{"formula": "ZnGeO₃", "sg": "#15", "case": "uniaxially strained by +1.2% along [001]", "xc": "PBE+D3(BJ)", "electron effective mass m* [mₑ]": 0.29}
{"formula": "HfZr3Se8", "sg": "P-43m", "xc": "AM05", "electron effective mass m* [mₑ]": 0.23}
{"formula": "rhombohedral Al4C3", "sg": "R-3m", "case": "-0.8% biaxial strain in the (0001) plane", "xc": "PBE", "electron effective mass m* [mₑ]": 0.34}
{"formula": "Zn₂HfSnO₆", "sg": "#14", "case": "under biaxial strain of +3% in the (010) plane, other dimensions fixed", "xc": "PBEsol", "electron effective mass m* [mₑ]": 0.25}
{"formula": "SiGe5N8", "sg": "Pm", "case": "-0.75% biaxial strain in the (010) plane", "xc": "LDA", "electron effective mass m* [mₑ]": 0.32}
{"formula": "BP", "sg": "P-6m2", "case": "-2% biaxial strain in the (0001) plane", "xc": "GFN1-xTB (tight binding)", "remark": "doubtful", "electron effective mass m* [mₑ]": 0.72, "experimental value": "unstrained BP (zincblende, F-43m): electron mass 0.67 m_e (300 K)"}
{"formula": "GaSc3O6", "sg": "R3", "case": "-1% biaxial strain in the (0001) plane", "xc": "r2SCAN", "electron effective mass m* [mₑ]": 1.82}
{"formula": "CdMgSe₂", "sg": "#156", "xc": "PBE", "electron effective mass m* [mₑ]": 0.13}
{"formula": "Al₂GaP₂As", "sg": "#156", "case": "under biaxial strain of +3% in the (101̄0) plane, other dimensions fixed", "xc": "PBE", "electron effective mass m* [mₑ]": 0.09}
{"formula": "MgCd₂ZnSe₄", "sg": "#8", "xc": "r2SCAN", "electron effective mass m* [mₑ]": 0.14}
{"formula": "Cd6S2SeTe3", "sg": "Cm", "xc": "PBE+D3", "electron effective mass m* [mₑ]": 0.08}
{"formula": "Ge₂Si₃", "sg": "#8", "case": "ε_biax = -1% in the (010) plane", "xc": "PBEsol", "remark": "doubtful: the gap is so narrow that the bands may be inverted", "electron effective mass m* [mₑ]": 0.27}
{"formula": "AlN", "sg": "#194", "case": "uniaxially strained by +1.5% along [112̄0]", "xc": "PBEsol+D3", "remark": "doubtful", "electron effective mass m* [mₑ]": 0.43}
{"formula": "CaSrZr₂O₆", "sg": "#123", "xc": "PBEsol", "electron effective mass m* [mₑ]": 0.49}
{"formula": "ScAlO₃", "sg": "#167", "case": "5 GPa", "xc": "PBEsol", "electron effective mass m* [mₑ]": 2.06}
{"formula": "MgHg₃Zn₂S₆", "sg": "#156", "xc": "GLLB-SC", "electron effective mass m* [mₑ]": 0.13}